Simulation summary

Within HSE06@PBE, the Oᵢ⁰ defect in ordered Cd₀.₅Mg₀.₅S in P3m1 (36-atom supercell) is found to have a calculated maximum bandgap in the neighbourhood of the Fermi energy of 2.920 eV and a calculated gap between the highest occupied and lowest unoccupied levels of 2.920 eV.
TeSe₅ in C2 was studied in GLLB-SC (remark: doubtful), where its reciprocal of the direction-averaged inverse hole effective mass equals 0.200 m₀.
an AuAg₂(0001) slab in P3̄m1 (slab thickness = 21.7 Å) was studied in revPBE, where its E_vac − EF equals 4.30 eV.
a K₄ZnP₂(112̄0) slab in R3̄m (slab thickness = 11.2 Å) was studied in HSE06@PBE, where its electron affinity equals 1.94 eV.
a TiGeSi(110) slab in Fdd2 (slab thickness = 8.5 Å) was studied in PET-OMAD-S (machine-learned potential), where its surface energy equals 1.72 J m-2.
Within SevenNet-0+D3(BJ) (machine-learned potential), an ordered Ca₂Si₀.₅Ge₀.₅(101) slab in P4/mmm (slab thickness = 4.1 Å) is found to have a surface energy of 0.61 J m-2.
Within r²SCAN, ordered Cs₀.₂₅K₀.₇₅F in Pm3̄m (remark: doubtful) is found to have a reciprocal of the direction-averaged inverse hole effective mass of 1.384 m₀.
Within r²SCAN, the B(C) defect (site 2 of 2) in 4H-SiC (1 out of 16) is found to have a calculated maximum bandgap in the neighbourhood of the Fermi energy of 1.852 eV and a calculated gap between the highest occupied and lowest unoccupied levels of 0.000 eV. Experiment gives undoped SiC (4H, P63mc) a band gap of 3.26 eV (indirect).